Within r²SCAN with HSE06 band edges + a hydrogenic model with r²SCAN's band mass, interstitial Ti in rutile GeO2 (space group P42/mnm) (remark: a lower state may be missing; less sure for a partly filled d or f shell; the host's gap may be too narrow) is found to have a transition level above valence band (+2/+1) of 3.67 eV, a transition level below conduction band (+2/+1) of 0.09 eV, a transition level above valence band (+1/0) of 3.73 eV and a transition level below conduction band (+1/0) of 0.02 eV.